DFT results

With r2SCAN, we obtain for an O vacancy near the interface of SiO2 on Si0.5Ge0.5(001) strained to Si (0.9 Å into the Si0.5Ge0.5 from interface 1, total charge 0, reaction: Si-Si + HF → Si-F + H-Si) (remark: one path at one site in one model; the reactants have a lower arrangement; not checked against measurements) an initial-state energy on the reaction path, measured from the bare neutral site and isolated HF of -0.03 eV.
Calculations on the elementary step C2H4* → CH2CH* + H* on the Al/Cu-terminated θ-CuAl2(101) surface with r²SCAN+rVV10//rev-vdW-DF2 (remark: not checked against measurements) yield a surface reaction energy ΔE, each adsorbate in its own cell of -0.29 eV.
Calculations on amorphous-phase Co35Al65 (melt-quenched, ferromagnetic initial moments) with r²SCAN on PBEsol geometries (remark: this functional tends to overestimate metals' moments; a learned potential made the glass) yield a total DOS per atom at the Fermi energy of 0.40 states/(eV atom).
With HISS, we obtain for the B(N) defect in h-boron nitride [#194] (total spin moment of 1 μB in the +1 charge state and 0 μB in the 0 charge state) (remark: one vibration describes it poorly; such barriers missed their lab check, and real ones can be far lower) a classical hole capture barrier at charge 0 from the configuration coordinate diagram of 0.00 eV.
With rev-vdW-DF2, we obtain for an ordered monolayer of the carboxylic acid C7H6O2 (R-COOH → RCOO* + H*, R = phenyl, H* on a surface anion) on bare (100) surface of MgO (remark: not checked against measurements; a small difference, which magnifies errors) a differential reaction energy per molecule from 3.25 to 3.79 molecules/nm² (negative = favorable) of -2.4 eV and a differential reaction energy per molecule from 3.79 to 4.55 molecules/nm² (negative = favorable) of -1.4 eV.
With HSE06, we obtain for the (C(Si)–Ge(Si)) defect complex in alpha-quartz silica (total spin moment of 0 μB in the 0 charge state and 1 μB in the -1 charge state) (remark: one charge is never the lowest (negative U)) a generalised configuration coordinate offset ΔQ between the 0 and -1 charge states of 5.54 amu^½ Å and a ΔR_max between charge states 0 and -1 of 0.67 Å.
Calculations on one Pb atom on substrate-free monolayer 1H-MoSe2 with a Mo-centred vacancy including three of its first-shell Se atoms (cut from the top face) (at the site where it settles coming from above) with r²SCAN+rVV10 (remark: this method missed its lab check) yield a signed height from the midplane of the layer, positive above of 2.20 Å.
With HSE06 (relaxed in HSE06), we obtain for substitutional N on the O site in amorphous Ga-Zn-O (Ga:Zn = 1:2) (O site, first coordination shell in the undefected structure: 2 Ga (1.86, 1.88 Å) + 1 Zn (1.96 Å)) (remark: a learned potential made the glass; not checked against measurements, and a related check on crystals missed; one site in one model) a donor ionization energy (+/0) of 1.59 eV, a (0/-) thermodynamic transition level below the conduction band edge of 1.23 eV, a (+/-) thermodynamic transition level above the valence band edge of 1.38 eV, a (+/0) thermodynamic transition level above the valence band edge of 1.20 eV and an acceptor ionization energy (0/-) of 1.56 eV.
Calculations on Ga interstitial in a-ZrB2 (initial guess: largest voids, structure relaxed, mean across sites) with PBEsol on r²SCAN geometries (remark: not checked against measurements; a learned potential made the glass) yield a solution energy relative to bulk Ga of 0.44 eV.
With RPBE ΔSCF on r²SCAN+rVV10 geometries, we obtain for a surface Co atom (bonded to 9 Co, and to C of the adsorbate; level with the adsorbate-free surface's top heavy atom) beside intact adsorbed PhSH on clean (0001) surface of cobalt (surface coverage 1.19 nm⁻²) (remark: its lab check passed, but had no case like this; at best metastable, as a reacted form is lower; about the mean of a spin-split line) a Co 2p3/2 relative binding energy (substrate line set to zero) of -0.14 eV.
With harmonic transition-state theory on r²SCAN+rVV10//rev-vdW-DF2, we obtain for the reaction Mo(C6H6)2* → Mo(cyclo[CCHCHCHCHCH])(C6H6)* + H* on Si-terminated tetragonal MoSi2(112) precovered with 6.1 Cl per nm² (surface cell area 1.65 nm²) (remark: the same calculation in rev-vdW-DF2 missed its lab check on clean surfaces' barriers; the surface itself rearranges; the layer rearranges into a higher form than its reference, and a lower one may exist; the search may have missed a lower arrangement of the layer; may include a further rebuilding of the surface; any barrier to entering the layer is left out; only an estimate, as no saddle converged; may be too fast, as any rise to the separated fragments isn't counted) a log10(s_r) at 300 °C, with s_r the reactive sticking coefficient without blocking by the layer of -4.0.
With PBEsol, we obtain for the band of the antisymmetric deformation of GeH3 bonded to Si (4 modes per cell) at the reacting site after the step Ge2H6(g) → GeH3* + GeH3* (at two top atoms that face each other across a trough (bare Si and bare Si)) on otherwise H-covered Si(110) (1.3 nm² cell) (remark: the product may have lower forms) an intensity-weighted band centre (harmonic) of 832 cm⁻¹.